| Crystal | Case | Theory | Remark | Interatomic distance between bonded F and W atoms [Å] | F–Ta(surf) bond length [Å] | Height z (z = 0 at the top heavy atom of the adsorbate-free surface) [Å] |
|---|---|---|---|---|---|---|
| bare Ta(110) surface | F atom (in F4W; bonded to W, and to Ta of the surface; one of 3 alike) of reacted WF6 (split into F4W (on Ta) and 2 × F (on Ta)), adsorbate coverage of 0.81 per nm² | r2SCAN+rVV10 | other products may be lower | 2.02 | 2.12 | 2.4 |